Computed values

| formula | space group | theory | result |
|---|---|---|---|
| hexagonal Ca₂Mg₆Sn₃ | P-62m, no. 189 | r²SCAN | Bader volume averaged over Ca sites 17.3 Å3; Bader volume averaged over Mg sites 11.0 Å3; Bader volume averaged over Sn sites 60.2 Å3 |
| orthorhombic RhPd₃Pt₄ | Immm, no. 71 | r²SCAN | Bader volume averaged over Rh sites 14.1 Å3; Bader volume averaged over Pd sites 14.3 Å3; Bader volume averaged over Pt sites 16.0 Å3 |
| rhombohedral CdIn₄As₄Se | R3m, no. 160 | r²SCAN+rVV10 | Bader volume averaged over Cd sites 22.9 Å3; Bader volume averaged over In sites 23.3 Å3; Bader volume averaged over As sites 32.9 Å3; Bader volume averaged over Se sites 34.4 Å3 |
| monoclinic La₂BiO₅ | C2, no. 5 | r²SCAN | Bader volume averaged over La sites 19.7 Å3; Bader volume averaged over Bi sites 19.3 Å3; Bader volume averaged over O sites 15.3 Å3 |